Computed values

compound  space group  method  remark  formation energy per atom [eV/atom]  lab value
orthorhombic SbB₃N₄  Pmm2  SevenNet-0 (machine-learned potential)  doubtful: it includes the strain energy of another functional's geometry  -0.18  -
trigonal GeSc₄Te₇  P-3m1  PBE  doubtful: it includes the strain energy of another functional's geometry  -0.99  -
tetragonal silver thallium selenide AgTlSe₂  I-4m2  LDA  -  0.02  -
cubic potassium bismuth hafnium oxide KBiHf₂O₆  Fm-3m  r2SCAN  doubtful: it includes the strain energy of another functional's geometry  -2.81  -
Ag3As  P63/mmc  AM05  doubtful: it includes the strain energy of another functional's geometry  0.13  -
Sr5CaSnGeO2  Amm2  r2SCAN  -  -1.66  -
orthorhombic In₅Ga₃ intermetallic  Pmmm  revTPSS  doubtful: it includes the strain energy of another functional's geometry  0.02  -
corundum-type Ti₂O₃  R-3c  LDA  doubtful: it includes the strain energy of another functional's geometry  -3.30  formation enthalpy = -1521.9 kJ/mol
orthorhombic tridymite (SiO2)  C2221  WC  doubtful: it includes the strain energy of another functional's geometry  -2.84  SiO2 (alpha quartz, P3121): formation enthalpy = -3.1471 eV/atom
orthorhombic tantalum tungsten oxide TaWO₄  Cmmm  LDA  doubtful: it includes the strain energy of another functional's geometry  -2.58  -
CsGe3VO9  P-6c2  PBE+U  -  -2.16  -
hexagonal potassium zinc arsenide KZnAs  P6₃mc  PET-OMat-S (machine-learned potential)  -  -0.40  -